Computed values

We ran PW6B95-D3(BJ)//ωB97X-D3(BJ) on the gas-phase insertion of Rh(acac) into H2O to form RhH(acac)(OH) (acac: acetylacetonate) (remark: the same calculation in ωB97M-V missed its lab check on transition metals' reaction enthalpies; a ground state's spin is unsure) and found that its ΔHr(T = 298 K) is -63.2 kJ/mol.
We ran harmonic transition-state theory on RPBE//rev-vdW-DF2 on the loss of one H atom from adsorbed CH2CHCHCHO to the Rh(111) surface, leaving CH2CHCHCO* and H* and found that its log10 of the forward rate coefficient in s⁻¹ at 200 °C is 9.9, its log10 of the forward rate coefficient in s⁻¹ at 300 °C is 10.4, its log10 of the forward rate coefficient in s⁻¹ at 400 °C is 10.8 and its 300 °C reverse rate constant per site at unit coverages, log10(k/s⁻¹) is 7.6.
When the Σ51 (117)[1-10] symmetric tilt grain boundary in fluorite CoSi2 is calculated with r2SCAN (remark: not checked against measurements; may include another fault beside the boundary; a lower structure may exist; may depend on the cell's size), the separation energy is 3.58 J/m2.
When Ti on Ga's site in zinc-blende GaSb [F-43m] is calculated with HSE06 (remark: an unsure finite-size correction; this method missed its lab check on levels), the ZPL (h⁺ capture at q = -1) is 0.52 eV.
When a vacancy of Si in zinc-blende SiGe [F-43m] (an ordered alloy, charge +1, spin 1/2, about C3v symmetry, nucleus: Si with 4 Ge at 2.40 to 2.41 Å, 2.41 Å from the atom with the most spin, mean of 3 alike) is calculated with r²SCAN on HSE06 geometries (remark: sensitive to the k-mesh; the isotropic part lacks core polarization), the Si-29 contact hyperfine constant is -12.7 MHz and the axial component b of the ²⁹Si hyperfine tensor (A∥ = a + 2b) is -4.11 MHz.
We ran PBEsol on r²SCAN geometries on slip on (001) with slip vector [100] in tetragonal MoSi2 (molybdenum silicide) [I4/mmm, No. 139] (between atomic planes 1.33 Å apart) (remark: not checked against measurements) and found that its γ_usf with in-plane atomic positions held fixed and relaxation along the plane normal is 3168 mJ/m².
We ran r²SCAN+rVV10 on the reaction O-H* + MoCl5 → O-MoCl4* + HCl at a full inhibitor layer of acetic acid (bound by AcOH + OH* → C2H3O2* + H2O; 5.4 per nm²), less one molecule per cell, on amorphous Al2O3 with 7.2 OH per nm² (1.11 nm² cell) (remark: not checked against measurements; a surface atom is drawn up, over an unknown barrier; one patch of a glass that a learned potential made; the reference layer relaxed to a lower form; the slab has a lower form) and found that its reaction energy with the products still adsorbed, referenced to the separated reactants is -0.54 eV and its net reaction energy with reactants and products at infinite separation is 0.03 eV.
We ran RPBE on r²SCAN+rVV10 geometries on one Zn atom on free-standing graphene bearing a double vacancy with 4 rim substitutions alternating between N and O (remark: the same calculation in r2SCAN+rVV10 missed its lab check) and found that its E_sheet + E_free atom − E_sheet+atom at the most stable site is -0.35 eV, its relative energy of the permeation transition state (reference: isolated atom) is 0.57 eV, its energy at the global minimum site vs. adatom on the pristine sheet is 0.25 eV and its energy of the penetration transition state referenced to the adatom on the pristine sheet is 0.47 eV.
When Zr_Hf at the 180° domain wall on (100) in polar orthorhombic Hf0.5Zr0.5O2 (space group Pca2_1) (with the tetragonal pattern kept and the polar layers in register, cations ordered in planes that alternate along c, charge 0, defect at (0, 0, 0) of the non-polar parent's cell, one defect per 51 Å² of wall, wall moving with oxygen staying in its cation tetrahedron) is calculated with r²SCAN+rVV10 (remark: not checked against measurements; depends on the cell's width), the activation energy for motion of an equal area of pristine domain wall is 0.281 eV.
We ran ωB97M-V on a saddle from the learned potential OrbMol-v2 on the gas-phase ligand exchange Ru(dmpd)2 + AlH3 → RuH(dmpd) + AlH2(dmpd) (dmpd: 2,4-dimethylpentadienyl) (remark: not checked against measurements; DFT didn't confirm this saddle) and found that its electronic energy of the transition structure in step 2 of the 2-step singlet mechanism referenced to the isolated reactants is -78.8 kJ/mol.
We ran LAK on r²SCAN geometries on an O atom (bonded to 2 In and 2 Ga; 2.47 Å from the defect) at an O vacancy holding two H (charge 0; as two H on metals; the missing O was bonded to 2 In and 1 Zn; nearest metals In at 2.0 Å, Zn at 2.3 Å, In at 2.4 Å, Ga at 2.8 Å and Ga at 3.4 Å) in amorphous 3:2:1 indium-gallium-zinc oxide (remark: such values missed their lab check; a learned potential made the glass) and found that its ¹⁷O quadrupole coupling constant (C_Q) is -2.80 MHz.
We ran rev-vdW-DF2//r²SCAN+rVV10 on Mo(CO)6 adsorbed on a full inhibitor layer of butylphosphonic acid (bound by BuPO3H2 → PC4H10O3* + ½ H2; 5.4 per nm²) on clean (110) facet of W (1.48 nm² cell) (remark: not checked against measurements) and found that its molecular E_ads, negative for exothermic adsorption is -0.43 eV.
We ran scalar-relativistic r²SCAN on an isolated pair of neutral Rb and Cs atoms (lowest electronic state found, spin-unrestricted) and found that its number of spin-up minus spin-down electrons with the atoms 3.25 Å apart is 0.00, its number of spin-up minus spin-down electrons with the atoms 3.5 Å apart is 0.00 and its number of spin-up minus spin-down electrons with the atoms 3.75 Å apart is 0.00.
When 2H-MoSe2 (P63/mmc) with a substitutional As_Se density of 6.7×10²⁰ cm⁻³ (2.08% of the Se sublattice) (bulk layered crystal, periodic array of neutral dopants, at the undoped r2SCAN+rVV10 lattice, no spin-orbit coupling) is calculated with HSE06 on r²SCAN+rVV10 geometries (remark: not checked against measurements), the folding-corrected band slope dE/dk at the Fermi surface relative to the undoped band's is 1, the unfolded spectral weight at the Fermi level is 79 %, the As-projected weight of the band at EF is 4.3 % and the replaced-atom character of the undoped band at the Fermi surface is 0.5 %.
We ran RPBE on Y on Ni's site at the 1/2⟨110⟩ edge dislocation in Ni [Fm-3m] (Burgers vector 1/2⟨110⟩, line along ⟨112⟩, glide plane (111), one defect per 8.7 Å of line) (remark: the same calculation in r2SCAN missed its lab check) and found that its dislocation binding energy Eb (Eb > 0 means attraction) is 1.48 eV.
We ran r2SCAN on molecular H2 trapped interstitially in an amorphous In/Ga/Zn oxide, In:Ga:Zn = 5:1:3 (mean over sites beside voids, Fermi level at the conduction band minimum, against H2 gas) (remark: a learned potential made the glass; not checked against measurements) and found that its formation energy of intact H2 in charge state 0 is 0.21 eV.